- Cu<sub>2</sub>B<sub>2</sub>S<sub>3</sub>Se (C2, no. 5), palladium incorporated on the copper sublattice (PdCu), 1 in every 8 substituted: r2SCAN net spin moment of the cell 1 μB, largest spin moment on one atom 0.417 μB